- Gd2O7Pd2 [Fd-3m, #227]: r2SCAN max. atomic moment 6.82 Bohr magnetons, saturation magnetization 0.00 T, energetic preference for ferromagnetism over the lowest-lying alternative ordering -3 meV per magnetic atom
- Mg2O6SbSc [R-3, #148]: r2SCAN shear modulus μ 96 GPa, Young's modulus E 240 GPa